According to LAK on r2SCAN geometries, a Zn atom (bonded to 5 O at 2.00 to 2.40 Å) in InGaZnO4 quenched into the amorphous state at 3 K ps⁻¹ (pristine structure from quench run 5) (remark: such values missed their lab check; a learned potential made the glass) has a ⁶⁷Zn NMR quadrupolar coupling parameter C_Q of -22.7 MHz.